low-density a-InGaZnO4 (ρ = 5.24 g/cm³), O atom (bonded to 2 In and 2 Zn; 3.26 Å from the defect) at interstitial H (charge -1; as a hydroxyl; nearest metals Zn at 2.7 Å, In at 2.8 Å, Ga at 2.8 Å, In at 3.0 Å and Zn at 3.1 Å) by r2SCAN (remark: such values missed their lab check; a learned potential made the glass; metals trap two of the electrons, and in HSE06 such forms are almost never as stable as charge +1; includes a lasting rearrangement of the glass) => quadrupole coupling C_Q of ¹⁷O 1.35 MHz, field-gradient asymmetry η 0.64
a-InGaZnO (In:Ga:Zn = 2:1:1), O atom (bonded to 3 In and 1 Ga at 1.96 to 2.35 Å), quenched structure 1, no defects by r2SCAN with semicore states (remark: such values missed their lab check; a learned potential made the glass) => quadrupole coupling C_Q of ¹⁷O 3.63 MHz